First-principles data

When the recoil ejection of GaF from the surface of initially bare amorphous InGaZnO₄, with O replaced by 2 F at 0.9 per nm² (kick along the outward normal to the group GaF as a whole with ligands that it shared with its neighbours, which has 3 Ga-O, 1 Ga-F and 1 F-In bonds to the surface and whose Ga lies 1.48 Å below the highest atom, 1.16 nm² cell at 0 K) is calculated with DFT-r2SCAN (remark: a learned potential made the glass), the mean length of its Ga–O bonds with the surface prior to the kick is 1.88 Å, the length of the Ga-F bond anchoring it to the surface prior to recoil is 2.18 Å, the length of the F-In bond anchoring it to the surface prior to recoil is 2.12 Å, the pre-kick Ga-F bond length in the group is 1.94 Å, the net Bader (AIM) charge on the group in the pre-recoil state is 1.18 e and the initial Bader charge of the Ga recoil atom is 1.93 e.